First-principles data

[r2SCAN+rVV10] Ge5O(AsO4)6 [P-31c]: electrons' distance to the next band at their edge = 0.76 eV, holes' least distance to the next band, among the states near their edge = 0.00 eV, hole mass in the lightest direction = 3.85 mₑ, hole mass in the heaviest direction = 15.29 mₑ, distance from the holes' edge to the other spin's = 0.00 eV, holes' distance to the next band at their edge = 0.00 eV
[r2SCAN+U] BaSrCoUO6 [P-1]: electrons' distance to the next band at their edge = 0.00 eV, electrons' least distance to the next band, among the states near their edge = 0.00 eV, distance from the electrons' edge to the other spin's = 0.00 eV, hole mass in the lightest direction = 1.22 mₑ, hole mass in the heaviest direction = 3.25 mₑ, holes' distance to the next band at their edge = 0.01 eV
[r2SCAN+rVV10] GeSi2O6 [C2/c]: electrons' distance to the next band at their edge = 2.23 eV, holes' least distance to the next band, among the states near their edge = 0.22 eV, hole mass in the lightest direction = 1.75 mₑ, hole mass in the heaviest direction = 4.60 mₑ, distance from the holes' edge to the other spin's = 0.00 eV, holes' distance to the next band at their edge = 0.42 eV
[r2SCAN+rVV10] Si5O(AsO4)6 [R-3]: electrons' distance to the next band at their edge = 1.46 eV, holes' least distance to the next band, among the states near their edge = 0.00 eV, hole mass in the lightest direction = 3.96 mₑ, hole mass in the heaviest direction = 12.08 mₑ, distance from the holes' edge to the other spin's = 0.00 eV, holes' distance to the next band at their edge = 0.00 eV
[r2SCAN+rVV10] lithium tellurate [P21/c]: electrons' distance to the next band at their edge = 3.83 eV, holes' least distance to the next band, among the states near their edge = 0.38 eV, hole mass in the lightest direction = 1.48 mₑ, hole mass in the heaviest direction = 5.82 mₑ, distance from the holes' edge to the other spin's = 0.00 eV, holes' distance to the next band at their edge = 0.55 eV
[r2SCAN] baria [P63/mmc]: electrons' distance to the next band at their edge = 0.98 eV, holes' least distance to the next band, among the states near their edge = 0.00 eV, hole mass in the lightest direction = 1.37 mₑ, hole mass in the heaviest direction = 1.88 mₑ, distance from the holes' edge to the other spin's = 0.00 eV, holes' distance to the next band at their edge = 0.25 eV
[r2SCAN+rVV10] disodium tetrachloromercurate [Fd-3m]: electrons' distance to the next band at their edge = 0.46 eV, holes' least distance to the next band, among the states near their edge = 0.00 eV, hole mass in the lightest direction = 2.43 mₑ, hole mass in the heaviest direction = 2.43 mₑ, distance from the holes' edge to the other spin's = 0.00 eV, holes' distance to the next band at their edge = 0.00 eV
[r2SCAN] Cu2GaAlO4 [P-3m1]: electrons' distance to the next band at their edge = 2.13 eV, holes' least distance to the next band, among the states near their edge = 0.00 eV, hole mass in the lightest direction = 2.36 mₑ, hole mass in the heaviest direction = 10.44 mₑ, distance from the holes' edge to the other spin's = 0.00 eV, holes' distance to the next band at their edge = 0.00 eV